the gas-phase abstraction Ni(dmap)2 + CH3 → Ni(CH3N(CH3)CH2C(CH3)O)(dmap) + CH4, dmap: 1-dimethylamino-2-propoxide | ωB97M-V//ωB97X-D3(BJ) (remark: this method missed its lab check on activation energies) | enthalpy of activation at 298 K (doublet pathway, from separated reactants): 20.2 kJ/mol
gas-phase ligand-exchange reaction AlH2(C2H5) + SiH4 → AlH3 + SiH3CH2CH3 | CCSD(T)//ωB97X-D3(BJ) (remark: not checked against measurements) | enthalpy of the singlet transition state relative to the separated reactants at 298 K: 88.9 kJ/mol
homogeneous gas-phase protolytic reaction between Si(CH3)(OCH3)3 and CH3OH producing Si(OCH3)4 and CH4 | ωB97M-V//ωB97X-D3(BJ) (remark: this method missed its lab check on activation energies) | enthalpy of the singlet transition state relative to the separated reactants at 298 K: 157.6 kJ/mol
gas-phase protolysis SiH(N(CH3)2)(OH)2 + H2O → Si(N(CH3)2)(OH)3 + H2 | ωB97M-V//ωB97X-D3(BJ) (remark: this method missed its lab check on activation energies) | enthalpy of the singlet transition state relative to the separated reactants at 298 K: 118.2 kJ/mol